First-principles data

O vacancy in amorphous Ga–Zn–O with a cation ratio Ga:Zn of 1:5, averaged over samples / HSE06 + transition-state theory with r2SCAN prefactors (remark: a learned potential made the glass; not checked against measurements) / activation energy of the defect's diffusivity (charge +2, 100 to 400 °C) 1.52 eV
indium antimonide (InSb), point defect As_In / DD-RSH-CAM (remark: a charge may not be stable; a lower state may be missing; this method missed its lab check) / highest stable charge 2 e